Computed values

monoclinic Dy2O3 (C2/m), (100) surface, ending in half a plane of O over DyO
functional: DFT-r2SCAN
surface energy γ: 1.3 J/m^2

HfTeO₅ (No. 15), (001) surface plane, terminated by half a layer of Te, with O beneath, from the bulk band edges
functional: DFT-r2SCAN
CBM depth below vacuum: 4.3 eV

In₂Se₂S (No. 12), H interstitial (Hᵢ)
functional: r2SCAN+rVV10 with HSE06 band edges
remark: The perfect crystal gains by a distortion that a defect or a carrier set off in another calculation, so it is probably unstable at 0 K, and these numbers are for the undistorted form
E(+1/-1) - E_VBM: 1.69 eV
E_CBM - E(+1/-1): 0.30 eV

ZnS₀.₉₃₃O₀.₀₆₇ (No. 186), statistically disordered mixed crystal
functional: DFT-HSE06
computed band gap: 3.0 eV

melilite CoSr₂Ge₂O₇, (101) surface plane, terminated by O (out of GeO), with Sr, O, O, Ge (out of GeO) and O beneath
functional: r2SCAN+U
out-of-plane displacement of outer oxygen atoms (positive away from the slab centre): -0.03 Å

RhZnLa₂O₆ (No. 14), neutral O vacancy (V_O), Wyckoff position 4e at (0.26, 0.72, 0.46), O-rich limit
functional: DFT-r2SCAN
defect formation enthalpy ΔH_f: 2.9 eV

FeLaP (No. 129)
functional: r2SCAN+rVV10
strain ε of the layer when freed from the bulk: -0.3 %
d_interlayer (bulk): 8.37 Å
shortest interlayer contact distance d_min: 4.42 Å

stannite CdCu₂GeSe₄ (No. 121), Ge vacancy (V_Ge), Δμ at the growth limit of lowest defect ΔH_f
functional: r2SCAN with HSE06 band edges
midgap formation energy: 3.19 eV

Y₄ON₃ (No. 221), (210) surface plane, Y₂N₂-terminated, with Y₂ON beneath and, on the other side, Y₂ON-terminated, with Y₂N₂ beneath
functional: DFT-r2SCAN
average surface energy: 1.77 J/m^2
mean tensile surface stress τ (in-plane average): 1.2 N/m

ordered Hg₀.₇₅Zn₀.₂₅S (No. 215), (100) surface plane, terminated by half a layer of Hg, with 2 S beneath, from the bulk band edges
functional: r2SCAN+rVV10
VBM depth below vacuum: 5.6 eV

Nb₄TiS₈ (No. 194), (0001) surface plane, terminated by half a layer of Ti, with 4 S beneath
functional: DFT-r2SCAN
surface energy γ: 0.8 J/m^2

Ca2BiScO6 (P21/c), neutral Sc vacancy, Sc-rich
functional: DFT-r2SCAN
defect formation energy without geometry optimisation: 15.83 eV
total magnetic moment change ΔM: 1 Bohr magnetons

ScGe₂ (No. 63), (010) surface plane, Sc-terminated, with Ge beneath
functional: DFT-r2SCAN
workfunction: 2.8 eV

Hg₂P₃Cl (No. 15), (11-1) surface plane, Hg-terminated, with Cl beneath, from the bulk band edges
functional: DFT-HSE06
CBM depth below vacuum: 4.3 eV

MgNa₃HP₂O₈ (No. 2), (010) surface plane, terminated by half a layer of NaMg, with 2 O beneath
functional: DFT-r2SCAN
surface energy γ: 0.8 J/m^2

V2P5O16 (P2/c), (001) surface, ending in O over PO
functional: DFT-r2SCAN
scalar surface stress ½ Tr f (positive if tensile): 0.8 N/m

IrMg₂Sr (No. 63), (010) surface plane, Sr-terminated, with 2 Mg beneath
functional: DFT-r2SCAN
workfunction: 2.4 eV

Al₃AgAs₂Te₂ (No. 115), small hole polaron
functional: r2SCAN+rVV10
remark: no self-trapped carrier was found
stabilisation energy of the self-trapped state: 0.00 eV

defect chalcopyrite Ga₂ZnTe₄ (No. 82), N substituting for Te (N_Te), Δμ at the growth limit of lowest defect ΔH_f
functional: r2SCAN+rVV10 with HSE06 band edges
remark: further charges may be stable
midgap formation energy: 2.12 eV

Ca2Sn3O8 (C2/m), (100) surface, ending in Ca over 4 O
functional: DFT-r2SCAN
computed E_g(surface): 3.16 eV

Au2SiS3 (Pnnm)
functional: DFT-HSE06
computed monolayer band gap: 2.94 eV

Bi₂Ca₂Se₅ (No. 164), Ca-on-Bi antisite (Ca_Bi)
functional: r2SCAN+rVV10 with HSE06 band edges
E(0/-1) - E_VBM: 0.01 eV
E_CBM - E(0/-1): 1.43 eV

β-SrCN₂, Cu interstitial (Cuᵢ)
functional: r2SCAN with HSE06 band edges
remark: further charges may be stable
zero-phonon transition energy for hole capture by the q = -1 defect: 3.37 eV
structural relaxation energy after a defect of charge -1 captures a hole: 1.33 eV
average vibrational quantum for hole capture by a center of charge -1: 29 meV
lower bound on the HR factor for hole capture at charge -1: 46.7
classical hole capture barrier from the configuration coordinate diagram (initial charge -1): 0.78 eV
free-to-bound emission peak (radiative hole capture, initial q = -1): 2.04 eV

Al₈YLa₃ (No. 156), (10-10) surface plane, LaYAl-terminated, with 2 Al beneath
functional: DFT-r2SCAN
workfunction: 3.0 eV